Ag3PSe4 (space group #146), no spin
functional: r2SCAN+rVV10
volumetric mass density: 5.74 g/cm3
cohesive energy per atom: 3.06 eV per atom